{"compound": "2H-AlN", "system": "complex of a calcium substitutional on aluminum and a zinc substitutional on aluminum, charge 0, spin 1, about C1 symmetry, nucleus: Ca with 5 N at 2.17 to 2.82 Å, part of the defect, 2.23 Å from the atom with the most spin", "method": "HSE", "remark": "the isotropic part lacks core polarization", "isotropic ⁴³Ca hyperfine coupling a [MHz]": -18.1, "anisotropic ⁴³Ca hyperfine constant b (A∥ = a + 2b) [MHz]": -3.45}
{"compound": "beta-Ga2O3", "system": "complex of a calcium substitutional on gallium and a zinc substitutional on gallium, charge -1, spin 1/2, on the Ga site with 4 O at a mean 1.84 Å and the Ga site with 6 O at a mean 2.00 Å, about C1 symmetry, nucleus: Ca with 6 O at 2.18 to 2.32 Å, part of the defect, 2.24 Å from the atom with the most spin", "method": "r2SCAN on HSE06 geometries", "remark": "the isotropic part lacks core polarization", "isotropic ⁴³Ca hyperfine coupling a [MHz]": 3.25, "anisotropic ⁴³Ca hyperfine constant b (A∥ = a + 2b) [MHz]": -0.12}
{"compound": "cubic Y2O3", "space_group": "Ia-3, no. 206", "system": "complex of an aluminum substitutional on yttrium and a calcium substitutional on yttrium, charge 0, spin 1/2, on the Y site with 6 O at a mean 2.28 Å and the Y site with 6 O at a mean 2.28 Å, about C1 symmetry, nucleus: Ca with 6 O at 2.33 to 2.55 Å, part of the defect, 2.37 Å from the atom with the most spin", "method": "r2SCAN on HSE06 geometries", "remark": "a lower, rearranged state exists; the isotropic part lacks core polarization", "isotropic ⁴³Ca hyperfine coupling a [MHz]": 2.82, "anisotropic ⁴³Ca hyperfine constant b (A∥ = a + 2b) [MHz]": -0.12}
{"compound": "alpha-Al2O3", "space_group": "R-3c, no. 167", "system": "complex of a calcium substitutional on aluminum and an oxygen monovacancy, charge +2, spin 1/2, about C1 symmetry, nucleus: Ca with 8 O at 2.10 to 2.79 Å, part of the defect, 2.78 Å from the atom with the most spin", "method": "DD-PBE0 on HSE06 geometries", "remark": "the isotropic part lacks core polarization", "isotropic ⁴³Ca hyperfine coupling a [MHz]": 2.30, "anisotropic ⁴³Ca hyperfine constant b (A∥ = a + 2b) [MHz]": -0.26}
{"compound": "wurtzite GaN", "space_group": "P6_3mc, no. 186", "system": "complex of a calcium substitutional on gallium and an indium substitutional on gallium, charge +1, spin 1, about Cs symmetry, nucleus: Ca with 5 N at 2.19 to 2.90 Å, part of the defect, 2.26 Å from the atom with the most spin", "method": "HSE", "remark": "the isotropic part lacks core polarization", "isotropic ⁴³Ca hyperfine coupling a [MHz]": -16.8, "anisotropic ⁴³Ca hyperfine constant b (A∥ = a + 2b) [MHz]": 3.01}